Computed values

Q: What does PBEsol ΔSCF on r2SCAN+rVV10 geometries give for a Cl atom (in Cl4Si2; bonded to Si, and to La of the surface; one of 2 alike) of reacted Si2Cl6 (split into Cl4Si2 (on La and O) and 2 × Cl (on La)) on clean hexagonal La2O3(0001) (coverage 0.83 per nm²) (remark: its lab check passed, but had no case like this; other products may be lower; a little less sure, as it converged slowly)?
A: The Cl 2p3/2 binding energy (referenced to the vacuum level of the adsorbate-free surface, calibrated to one measured line) is 204.19 eV.

Q: What does PBEsol ΔSCF on r2SCAN+rVV10 geometries give for a Cl atom (in Cl4W; bonded to W) of the adsorbed product of the step WCl5 → WCl4* + Cl* on bare Ir(111) (coverage 0.98 per nm²) (remark: its lab check passed, but had no case like this; the product may have lower forms)?
A: The BE(Cl 2p3/2) relative to the Fermi edge with single-line experimental calibration is 198.29 eV.